DFT results

Task: estimate the r²SCAN result for MgNiRh (space group Imma, No. 74).
Answer: reflectance (450 nm) 61 %, reflectance (550 nm) 64 %, reflectance (633 nm) 69 % and reflectance (650 nm) 70 %

Task: estimate the r²SCAN result for Sc2Ga (space group P63/mmc).
Answer: reflectance (450 nm) 40 %, reflectance (550 nm) 46 %, reflectance (633 nm) 50 % and reflectance (650 nm) 51 %

Task: estimate the r²SCAN result for Zr3C2 (space group Fddd, No. 70).
Answer: reflectance (450 nm) 37 %, reflectance (550 nm) 42 %, reflectance (633 nm) 46 % and reflectance (650 nm) 46 %

Task: estimate the r²SCAN result for Y6Pt2Al (space group Immm).
Answer: reflectance (450 nm) 48 %, reflectance (550 nm) 52 %, reflectance (633 nm) 55 % and reflectance (650 nm) 56 %

Q: What does r2SCAN+U give for Co2Pt2O7 (space group Fd-3m, No. 227)?
A: The reflectance (450 nm) is 18 %, the reflectance (550 nm) is 13 %, the reflectance (633 nm) is 14 % and the reflectance (650 nm) is 16 %.

Task: estimate the r²SCAN result for Fe15Ni (space group Pm-3m).
Answer: reflectance (450 nm) 50 %, reflectance (550 nm) 54 %, reflectance (633 nm) 55 % and reflectance (650 nm) 55 %

Task: estimate the r²SCAN result for CaPtIn6 (space group P4/mmm).
Answer: reflectance (450 nm) 67 %, reflectance (550 nm) 65 %, reflectance (633 nm) 62 % and reflectance (650 nm) 61 %

Task: estimate the r²SCAN result for MnCoGa2 (space group P4/mmm, No. 123).
Answer: reflectance (450 nm) 46 %, reflectance (550 nm) 45 %, reflectance (633 nm) 47 % and reflectance (650 nm) 47 %

Task: estimate the r²SCAN result for Mg2PdBi (space group Pmma).
Answer: reflectance (450 nm) 59 %, reflectance (550 nm) 58 %, reflectance (633 nm) 66 % and reflectance (650 nm) 68 %

Q: What does r²SCAN give for LaHfTiIr2 (space group I-4m2, No. 119)?
A: The reflectance (450 nm) is 43 %, the reflectance (550 nm) is 47 %, the reflectance (633 nm) is 55 % and the reflectance (650 nm) is 56 %.

Q: What does r²SCAN give for YNi4P2 (space group P4_2/mnm, No. 136)?
A: The reflectance (450 nm) is 40 %, the reflectance (550 nm) is 47 %, the reflectance (633 nm) is 53 % and the reflectance (650 nm) is 54 %.

Task: estimate the r²SCAN result for La2Rh4CuGa3 (space group P-4m2).
Answer: reflectance (450 nm) 51 %, reflectance (550 nm) 58 %, reflectance (633 nm) 58 % and reflectance (650 nm) 57 %

Q: What does r²SCAN give for MgAg3Au (space group Cmcm, No. 63)?
A: The reflectance (450 nm) is 66 %, the reflectance (550 nm) is 89 %, the reflectance (633 nm) is 91 % and the reflectance (650 nm) is 91 %.

Task: estimate the r²SCAN result for Ba3Rh2In4 (space group C2/m, No. 12).
Answer: reflectance (450 nm) 45 %, reflectance (550 nm) 52 %, reflectance (633 nm) 53 % and reflectance (650 nm) 53 %

Q: What does r²SCAN give for Ba3Mg7Ge4 (space group C2/m, No. 12)?
A: The reflectance (450 nm) is 52 %, the reflectance (550 nm) is 50 %, the reflectance (633 nm) is 49 % and the reflectance (650 nm) is 49 %.

Q: What does r2SCAN+rVV10 give for BaInBi4 (space group F-43m, No. 216)?
A: The reflectance (450 nm) is 59 %, the reflectance (550 nm) is 65 %, the reflectance (633 nm) is 61 % and the reflectance (650 nm) is 63 %.

Q: What does r²SCAN give for Zr4NiZn (space group I422, No. 97)?
A: The reflectance (450 nm) is 55 %, the reflectance (550 nm) is 56 %, the reflectance (633 nm) is 61 % and the reflectance (650 nm) is 63 %.

Q: What does r²SCAN give for DyMn6Ge6 (space group P6/mmm, No. 191)?
A: The reflectance (450 nm) is 46 %, the reflectance (550 nm) is 48 %, the reflectance (633 nm) is 55 % and the reflectance (650 nm) is 55 %.

Task: estimate the r2SCAN+rVV10 result for Y5Te3 (space group P63/mcm).
Answer: reflectance (450 nm) 41 %, reflectance (550 nm) 47 %, reflectance (633 nm) 53 % and reflectance (650 nm) 55 %

Task: estimate the r²SCAN result for BaAgAu2Zn (space group I-4m2, No. 119).
Answer: reflectance (450 nm) 56 %, reflectance (550 nm) 63 %, reflectance (633 nm) 65 % and reflectance (650 nm) 65 %

Q: What does r²SCAN give for Zr8Te2S (space group C2/m, No. 12)?
A: The reflectance (450 nm) is 51 %, the reflectance (550 nm) is 53 %, the reflectance (633 nm) is 53 % and the reflectance (650 nm) is 53 %.

Q: What does r²SCAN give for La8Cu2Al (space group C2/m)?
A: The reflectance (450 nm) is 64 %, the reflectance (550 nm) is 67 %, the reflectance (633 nm) is 67 % and the reflectance (650 nm) is 67 %.

Task: estimate the r²SCAN result for LaAu2ZnSi (space group I-4m2, No. 119).
Answer: reflectance (450 nm) 51 %, reflectance (550 nm) 61 %, reflectance (633 nm) 59 % and reflectance (650 nm) 59 %

Q: What does r²SCAN give for Ca4MgZnGa2 (space group R-3m, No. 166)?
A: The reflectance (450 nm) is 62 %, the reflectance (550 nm) is 57 %, the reflectance (633 nm) is 53 % and the reflectance (650 nm) is 56 %.

Task: estimate the r²SCAN result for MgNiRuGe (space group F-43m, No. 216).
Answer: reflectance (450 nm) 46 %, reflectance (550 nm) 47 %, reflectance (633 nm) 53 % and reflectance (650 nm) 51 %

Q: What does r²SCAN give for dhcp Co (space group P6_3/mmc, No. 194)?
A: The reflectance (450 nm) is 68 %, the reflectance (550 nm) is 67 %, the reflectance (633 nm) is 67 % and the reflectance (650 nm) is 66 %.

Task: estimate the r²SCAN result for BaMg9Al2 (space group I4_1/amd, No. 141).
Answer: reflectance (450 nm) 80 %, reflectance (550 nm) 77 %, reflectance (633 nm) 76 % and reflectance (650 nm) 75 %

Q: What does r²SCAN give for Sc5NiRu4 (space group P4/mmm, No. 123)?
A: The reflectance (450 nm) is 39 %, the reflectance (550 nm) is 41 %, the reflectance (633 nm) is 38 % and the reflectance (650 nm) is 38 %.

Task: estimate the r²SCAN result for Nb2(PO4)3 (space group C2/c, No. 15).
Answer: reflectance (450 nm) 9 %, reflectance (550 nm) 8 %, reflectance (633 nm) 7 % and reflectance (650 nm) 7 %

Task: estimate the r2SCAN+rVV10 result for Ba4N2F (space group R-3m).
Answer: reflectance (450 nm) 26 %, reflectance (550 nm) 25 %, reflectance (633 nm) 24 % and reflectance (650 nm) 23 %

Q: What does r²SCAN give for Pt2PdSi (space group Cmcm)?
A: The reflectance (450 nm) is 51 %, the reflectance (550 nm) is 54 %, the reflectance (633 nm) is 58 % and the reflectance (650 nm) is 58 %.

Task: estimate the r2SCAN+rVV10 result for Ba2MgZnSb4 (space group I-4m2, No. 119).
Answer: reflectance (450 nm) 37 %, reflectance (550 nm) 28 %, reflectance (633 nm) 23 % and reflectance (650 nm) 23 %